H at a subsurface interstitial site of Ti(0001), energetically most favourable site 2.15–4.3 Å into the slab, at 1.9 H atoms per square nanometre
functional: rev-vdW-DF2
remark: this method missed its lab check on pure metals; magnetic, but relaxed without spin
ΔE relative to on-surface H: 0.56 eV

H at a subsurface interstitial site of Pd(111), hydrogen overlayer of 15.1 atoms/nm² (9 per cell), most loosely bound atom at its most stable interstitial site 2.15–4.3 Å deep, others left adsorbed
functional: BEEF-vdW on rescaled rev-vdW-DF2 geometries
remark: the same calculation in rev-vdW-DF2 missed its lab check on pure metals
ΔE relative to on-surface H: 0.30 eV

subsurface interstitial H under the stepped Ir(211) surface, the most weakly bound atom of an adsorbed layer of 15.1 H atoms/nm² (11 per cell), with the others left on the surface, most stable site up to 2.15 Å deep
functional: rev-vdW-DF2
remark: this method missed its lab check on pure metals
ΔE relative to on-surface H: 1.33 eV